Computed values

Calculations on RbKRuCl6 [P312] with r2SCAN+rVV10 yield a field gradient Vzz (Rb) of 0.37 ×10²¹ V/m², a field gradient's asymmetry (Rb) of 0.43, a quadrupole coupling size (Rb) of 1.19 MHz, a highest NQR line (Rb) of 0.612 MHz, a field gradient Vzz (K) of 1.68 ×10²¹ V/m² and a field gradient's asymmetry (K) of 0.02. Calculations on orthorhombic Y-Mg-Zn compound Y2MgZn2 [Cmmm, no. 65] with r2SCAN yield a field gradient Vzz (Zn) of 5.83 ×10²¹ V/m², a field gradient's asymmetry (Zn) of 0.62, a quadrupole coupling size (Zn) of 17.2 MHz and a highest NQR line (Zn) of 4.84 MHz. Calculations on tetragonal MnInWO6 (manganese indium tungsten oxide) [P42nm, no. 102] with r2SCAN+U yield a field gradient Vzz (Mn) of -9.41 ×10²¹ V/m², a field gradient's asymmetry (Mn) of 0.22, a quadrupole coupling size (Mn) of 75.1 MHz, a highest NQR line (Mn) of 22.3 MHz, a field gradient Vzz (In) of -2.70 ×10²¹ V/m² and a field gradient's asymmetry (In) of 0.68. Calculations on cubic Mn-Al compound MnAl2 [Fd-3m, no. 227] with r2SCAN yield a field gradient Vzz (Mn) of -3.03 ×10²¹ V/m², a field gradient's asymmetry (Mn) of 0.55, a quadrupole coupling size (Mn) of 24.2 MHz and a highest NQR line (Mn) of 6.88 MHz. Calculations on Ca8IrPd2 [C2/m] with r2SCAN yield a field gradient Vzz (Pd) of -2.85 ×10²¹ V/m², a field gradient's asymmetry (Pd) of 0.21, a quadrupole coupling size (Pd) of 45.5 MHz and a highest NQR line (Pd) of 13.5 MHz. With r2SCAN+rVV10, we obtain for NiMnTeS [R3m] a field gradient Vzz (Ni) of -1.20 ×10²¹ V/m², a field gradient's asymmetry (Ni) of 0.00, a quadrupole coupling size (Ni) of 4.70 MHz, a highest NQR line (Ni) of 2.35 MHz, a field gradient Vzz (Mn) of 3.84 ×10²¹ V/m² and a field gradient's asymmetry (Mn) of 0.00. With r2SCAN, we obtain for Y12Cu6Al [Im-3] a field gradient Vzz (Y) of -3.48 ×10²¹ V/m², a field gradient's asymmetry (Y) of 0.39, a field gradient Vzz (Cu) of 7.18 ×10²¹ V/m², a field gradient's asymmetry (Cu) of 0.86, a quadrupole coupling size (Cu) of 38.2 MHz and a highest NQR line (Cu) of 21.3 MHz. With r2SCAN, we obtain for tetragonal Pd6SnTe (palladium tin telluride) [P4/mmm, no. 123] a field gradient Vzz (Sn) of -2.43 ×10²¹ V/m², a field gradient's asymmetry (Sn) of 0.00, a field gradient Vzz (Te) of 11.6 ×10²¹ V/m² and a field gradient's asymmetry (Te) of 0.00. Calculations on orthorhombic BaLu2O4 (barium lutetium oxide) [Pnma, no. 62] with r2SCAN yield a field gradient Vzz (Ba) of -12.2 ×10²¹ V/m², a field gradient's asymmetry (Ba) of 0.56, a quadrupole coupling size (Ba) of 69.4 MHz and a highest NQR line (Ba) of 36.5 MHz. With r2SCAN+U+rVV10, we obtain for RbCu2HfCl8 [P-1] a field gradient Vzz (Rb) of -4.02 ×10²¹ V/m², a field gradient's asymmetry (Rb) of 0.30, a quadrupole coupling size (Rb) of 13.0 MHz, a highest NQR line (Rb) of 6.59 MHz, a field gradient Vzz (Cu) of -6.68 ×10²¹ V/m² and a field gradient's asymmetry (Cu) of 0.43. Calculations on orthorhombic Ra-Zn-Bi compound Ra2ZnBi2 [Ibam, no. 72] with r2SCAN+rVV10 yield a field gradient Vzz (Ra) of 8.04 ×10²¹ V/m², a field gradient's asymmetry (Ra) of 0.87, a field gradient Vzz (Zn) of 0.41 ×10²¹ V/m², a field gradient's asymmetry (Zn) of 0.62, a quadrupole coupling size (Zn) of 1.22 MHz and a highest NQR line (Zn) of 0.345 MHz. With r2SCAN, we obtain for monoclinic sodium yttrium diphosphate [P21, no. 4] a field gradient Vzz (Na) of -0.46 ×10²¹ V/m², a field gradient's asymmetry (Na) of 0.84, a quadrupole coupling size (Na) of 1.15 MHz, a highest NQR line (Na) of 0.639 MHz, a field gradient Vzz (Y) of -5.37 ×10²¹ V/m² and a field gradient's asymmetry (Y) of 0.82.